DFT results

formula  case  functional  remark  0/-1 CTL relative to the Si0.75Ge0.25 VBM [eV]
O vacancy with added H near the interface of SiO2 on Si0.75Ge0.25(001) strained to Si  in the amorphous SiO2, 5.6 Å away from interface 1  TASK  one site in one model; one charge is only metastable; the same calculation in HSE06 missed its lab check  1.55